Computed values

compound	symmetry	theory	volume per atom [Å³ per atom]
ScAlN$_2$	R3m, No. 160	DFT-r2SCAN	12.4
ScAgIn	Amm2, No. 38	PET-OMat-S (machine-learned potential)	21.3